Zr2CuSi2 (C2/m) by r²SCAN → E_f -0.8 eV/atom
LiY2GaO (P4/mmm, tetragonal) by r²SCAN → E_f -1.6 eV/atom
Nb4Mo3Ru (Pmmm) by r²SCAN → E_f -0.2 eV/atom
Fe3Pb2 (R-3m) by r²SCAN → E_f 0.3 eV/atom
Zr5H8 (I4/m, tetragonal) by r²SCAN → E_f -0.6 eV/atom
V2Cu3Sb4 (P63/mmc, hexagonal) by r²SCAN → E_f -0.1 eV/atom
Sc4SbTe4 (I4/m, tetragonal) by r²SCAN → E_f -1.3 eV/atom
SbTe (P-3m1, trigonal) by r²SCAN+rVV10 → E_f -0.1 eV/atom
CuV2S4 (Fd-3m) by r²SCAN → E_f -1.0 eV/atom
Ba3LaH8 (Pm-3m, cubic) by PBE0 → E_f -0.6 eV/atom
Mg2Cd3TeS4 (P1, triclinic) by r²SCAN → E_f -1.1 eV/atom
Cd5SeS4 (R3m, rhombohedral) by HSE06+D3 → E_f -0.7 eV/atom